DFT results

According to r2SCAN, ScAu2Sb (P4/mmm) has an EFG Vzz (Sc) of 0.31 ×10²¹ V/m², a Sc-site field-gradient asymmetry parameter of 0.00, an unsigned quadrupole coupling constant (QCC) of Sc of 1.63 MHz, a highest nuclear quadrupole resonance frequency of scandium of 0.350 MHz, an EFG Vzz (Sb) of 45.0 ×10²¹ V/m² and a Sb-site field-gradient asymmetry parameter of 0.00.

At the r2SCAN level, Ca2Ge3O8 (C2/m) shows an electron effective mass m* of 0.40 m0.

At the r²SCAN+rVV10 shifted to the HSE06 gap level, SbNSe (P2_1/c) shows a refractive index extrapolated to infinite wavelength of 2.46, an electronic part of the relative permittivity (εel) of 6.05, a refractive index at 589 nm of 2.94, an optical anisotropy Δn in the long-wavelength limit of 0.428, a birefringence at 589 nm of 0.941 and a direct absorption edge (α = 1 μm⁻¹) of 2.16 eV.

According to r²SCAN+U, TlPbUCl6 (P-31c) has a number of 6d electrons per uranium atom in filled states of 1.6, a number of 5f electrons per uranium atom in filled states of 3.2, an occupied U 5f band centre relative to the VBM of -0.12 eV, a number of 3p electrons per chlorine atom in filled states of 5.4 and an occupied Cl 3p band centre relative to the VBM of -4.10 eV.

At the r²SCAN+U+rVV10 level, Tl2CuCoO4 (Fddd) shows a me*[100] of 0.60 m0, an electron effective mass me* along the c direction of 2.4 m0 and an electron effective mass along b of 2.5 m0.

At the HSE06 level, Pd6CuAu (P4/mmm) shows a computed bandgap energy of 0.0 eV.

At the r2SCAN level, La2NiAu3 (Pmm2) shows a resistivity × MFP, worst axis of 17.1 ×10⁻¹⁶ Ω m².

According to r²SCAN+rVV10, NaLi2SbBr6 (R3) has an energy spacing of the two uppermost valence bands of 0.70 eV.

At the r2SCAN level, Y2PdGe6 (Amm2) shows an EFG Vzz (Pd) of -3.72 ×10²¹ V/m², a Pd-site field-gradient asymmetry parameter of 0.22, an unsigned quadrupole coupling constant (QCC) of Pd of 59.4 MHz and a highest nuclear quadrupole resonance frequency of palladium of 17.6 MHz.

At the r2SCAN level, Mg4Ag3 (R-3) shows a formation energy from the elements of -0.2 eV per atom.

At the r2SCAN level, TaRhCu4 (F-43m) shows a density of states at the Fermi energy including spin-orbit interaction of 0.18 per eV per atom and a cohesive energy with SOC of 4.88 eV per atom.

At the r2SCAN level, BiAlGeO5 (Pbam) shows an unsigned quadrupole coupling constant (QCC) of Al of 2.61 MHz, a highest nuclear quadrupole resonance frequency of aluminum of 0.727 MHz, an EFG Vzz (Ge) of 3.12 ×10²¹ V/m², a Ge-site field-gradient asymmetry parameter of 0.46, an unsigned quadrupole coupling constant (QCC) of Ge of 14.8 MHz and a highest nuclear quadrupole resonance frequency of germanium of 2.42 MHz.